First-principles data

HSE06 on r²SCAN geometries gives a Ga atom (bonded to 4 O; to 5 O without the defect; 2.43 Å from the defect) at an O vacancy (charge 0; the missing O was bonded to 1 In, 2 Ga and 1 Zn; nearest metals Ga at 1.5 Å, In at 1.9 Å, Zn at 2.0 Å, Ga at 2.4 Å and In at 3.2 Å) in amorphous In-Ga-Zn oxide (In:Ga:Zn = 2:1:3) (remark: such values missed their lab check; a learned potential made the glass) a quadrupole coupling C_Q of ⁷¹Ga of -27.1 MHz.

DFT-HSE06 predicts that Ir on Al's site in α-Al2O3 (R-3c) (net spin 1 μB at charge -1 and 2 μB at charge -2) (remark: one charge is never the lowest (negative U); the spin is unsure) has a transition level above valence band (-1/-2) of 7.10 eV and a transition level below conduction band (-1/-2) of 1.02 eV.

HSE06//r²SCAN+rVV10 gives the reaction OH(surface) + HCl(g) → Cl(surface) + H2O(g) on amorphous HfO2 with 6.7 OH per nm², after replacing 3.3 OH per nm² by Cl (1.20 nm² cell) (remark: not checked against measurements; a rebuilt layer, which a real surface needn't reach; one patch of a glass that a learned potential made) a mean reaction energy (from zero up to this coverage) of -0.39 eV and a mean reaction energy (from 1.7 per nm² up to this coverage) of -0.26 eV.

CCSD(T)//ωB97X-D3(BJ) predicts that the gas-phase dissociative ionization e⁻ + SnMe(NH2)2 → Sn(NH2)2⁺ + CH3 + 2 e⁻ (remark: not checked against measurements) has a thermochemical threshold energy at 0 K of 9.35 eV.

ωB97X-D3(BJ) predicts that gaseous Rh(NH2NH)(cod) (cod: 1,5-cyclooctadiene) has a dipole moment of 2.31 D.

DFT-PBEsol predicts that the band of the symmetric Si-Cl stretch of Cl bonded to Si (mixed with the motion of the slab's own bonds; Si-Si stretch of Si bonded to three Cl and Si; one mode per cell) at the reacting site after the step Si-H* + SiCl4 → Si-SiCl3* + HCl on Si(100)-(2×1):H with one H bonded to each Si of every dimer (A_cell = 1.2 nm²) (remark: not checked against measurements; the product may have lower forms; less sure, as it couples to atoms that were held; rough, from few k-points) has an infrared intensity (per cell, summed over both in-plane directions) of 3.0 km/mol.

r²SCAN-D4//ωB97X-D3(BJ) predicts that gaseous As(CF3) (name: (trifluoromethyl)arsenic) (remark: not checked against measurements) has a vertical ionization energy of 10.09 eV, an adiabatic ionization energy (the cation is rearranged) of 8.51 eV, a vertical electron affinity of 1.59 eV, an adiabatic electron affinity of 1.73 eV and an anion vertical detachment energy of 1.82 eV.

rev-vdW-DF2 gives Al(CH3)ClI adsorbed on Al-terminated Al3Ti(110) (remark: this method missed its lab check on binding energies; some starts fell apart, so it may be short-lived) a harmonic free energy of adsorption at 10 Pa (200 °C) of -0.54 eV, a harmonic free energy of adsorption at 10 Pa (300 °C) of -0.27 eV and a harmonic free energy of adsorption at 10 Pa (400 °C) of 0.00 eV.

RPBE-D3//r²SCAN+rVV10 gives MoF₆/β-Si₃N₄(0001) with 6.0 F nm⁻² and 6.0 NH nm⁻² (molecular adsorption, coverage 0.67 nm⁻²) (remark: not checked against measurements; the gap nearly closes, so it's sensitive to the cell and method) an adsorption energy (negative if bound) of -0.35 eV.

DFT-PBEsol predicts that the band of the bend of SiH bonded to two Ge and Si (2 modes per cell) at the reacting site after the step SiH2Cl2(g) → SiHCl2* + H* (at the two atoms of one dimer (bare Si and bare Si)) on clean Si0.5Ge0.5(001)-2×1 (2.5 nm² cell) (remark: not checked against measurements; the product may have lower forms) has an infrared intensity (per cell, field normal to the surface) of 1.0 km/mol.

RPA@PBEsol//r²SCAN+rVV10 gives BCl₃ on hydroxylated α-quartz SiO₂(0001) with 9.7 geminal (Q2) silanols per nm² (molecular adsorption, coverage 0.70 nm⁻²) (remark: not checked against measurements) an adsorption energy (negative if bound) of -0.51 eV.

a mean-field microkinetic model on r²SCAN+rVV10//rev-vdW-DF2 (worse than guessing on published processes) gives thermal ALD of RhSi on Si-terminated MnP-type RhSi(011) (axes b < a < c) from RhCp(CO)2, then SiCl4, then H2 (doses: 10 Pa for 2 s then 100 Pa for 10 s then 100 Pa for 10 s, with 5 s purges) (remark: this model missed its lab check; the model has no sink for the precursor's carbon, so any that stays limits growth; no growth of RhSi; that may be false, as this functional puts deposition too far uphill; not yet steady) a net Rh growth per cycle (300 °C) of 0.060 atoms/nm² and a net Si growth per cycle (300 °C) of 0.024 atoms/nm².